First-principles data

the vanadium rhenium fluoride VReF₆ (R-3) was studied in r²SCAN+U+rVV10, where its magnetic moment equals 0.00 μB/atom.
the cobalt manganese fluoride CoMnF₅ (C2/c) was studied in r²SCAN+U, where its magnetic moment equals 0.14 μB/atom.
Within DFT-PBE, SbOF (P4/nmm) is found to have a magnetic moment of 0.00 μB/atom.
the actinium platinum antimonide AcPtSb (P2₁3) was studied in DFT-r2SCAN, where its magnetic moment equals 0.00 μB/atom.
Within r²SCAN+rVV10, ordered LuI₁.₂₅Cl₁.₇₅ (C2) is found to have a magnetic moment of 0.00 μB/atom.
Within HSEsol, the strontium hydride SrH₂ (P6₃/mmc) is found to have a magnetic moment of 0.00 μB/atom.
Within r²SCAN+rVV10, the lithium silver vanadium oxide LiAg₃VO₄ (C2/m) is found to have a magnetic moment of 0.00 μB/atom.
the cadmium iron sulfide CdFe₂S₄ (I-4) was studied in DFT-r2SCAN, where its magnetic moment equals 0.00 μB/atom.
Within DFT-r2SCAN, the magnesium vanadium rhenium oxide Mg₂VReO₆ (R3) is found to have a magnetic moment of 0.00 μB/atom.
Within r²SCAN+U+rVV10, the iron titanium oxide FeTiO₃ (P1) is found to have a magnetic moment of 0.60 μB/atom.
Within DFT-r2SCAN, Mn₂Cu₃O₃F₃ (P1) is found to have a magnetic moment of 0.73 μB/atom.
Cu(NO3)2 (C2/c) was studied in r²SCAN+rVV10, where its magnetic moment equals 0.00 μB/atom.
Within r²SCAN+rVV10, IrO2H (Pnnm) is found to have a magnetic moment of 0.00 μB/atom.
the uranium bismuth nitride U₃BiN (Pm-3m) was studied in DFT-r2SCAN (remark: the magnetic order is undecided), where its magnetic moment equals 2.16 μB/atom.
Within r²SCAN+D4, Au2IBr (C2/m) is found to have a magnetic moment of 0.00 μB/atom.
Within r²SCAN+rVV10, the cesium chromium rhenium phosphide Cs₄CrReP₄ (C2/m) (remark: the magnetic order is undecided) is found to have a magnetic moment of 0.00 μB/atom.
Within r²SCAN+rVV10, the sodium beryllium germanide Na₂BeGe₃ (Pmmn) is found to have a magnetic moment of 0.00 μB/atom.
Within DFT-r2SCAN, W6Ni6C (Fd-3m) is found to have a magnetic moment of 0.00 μB/atom.
the mercury gallium chromium chloride HgGa₂CrCl₈ (P-1) was studied in r²SCAN+U, where its magnetic moment equals 0.00 μB/atom.
Within DFT-r2SCAN, Ni3Os5 (P-6m2) is found to have a magnetic moment of 0.00 μB/atom.
Within DFT-r2SCAN, the manganese palladium fluoride MnPd₂F₆ (P4₂/mnm) (remark: the magnetic order is undecided) is found to have a magnetic moment of 0.11 μB/atom.
Within r²SCAN+rVV10, CuBS₂ (P3m1) is found to have a magnetic moment of 0.00 μB/atom.
the lanthanum magnesium beryllium sulfide La₂MgBeS₅ (Cmc2₁) was studied in DFT-PBE, where its magnetic moment equals 0.00 μB/atom.
intermetallic YNi₃ZnAl (P2/m) was studied in DFT-r2SCAN, where its magnetic moment equals 0.00 μB/atom.
Within r²SCAN+rVV10, RbBaAlF6 (P3m1) is found to have a magnetic moment of 0.00 μB/atom.
Within r²SCAN+U, Li2CoSnO4 (P2/m) is found to have a magnetic moment of 0.00 μB/atom.
MoOsAl2 (P4mm) was studied in DFT-PBE, where its magnetic moment equals 0.00 μB/atom.
Within DFT-r2SCAN, KSn2As2 (P63/mmc) is found to have a magnetic moment of 0.00 μB/atom.
the lanthanum uranium sulfide LaUS₃ (Pnma) was studied in DFT-r2SCAN (remark: the magnetic order is undecided), where its magnetic moment equals 0.00 μB/atom.
the barium yttrium indium selenide Ba₂YInSe₅ (Cmc2₁) was studied in DFT-r2SCAN, where its magnetic moment equals 0.00 μB/atom.
Within r²SCAN+rVV10, intermetallic Mg₁₁Bi₈ (P-3m1) is found to have a magnetic moment of 0.00 μB/atom.
Within DFT-r2SCAN, intermetallic YZr₃Co₈In₄ (Pm-3m) is found to have a magnetic moment of 0.00 μB/atom.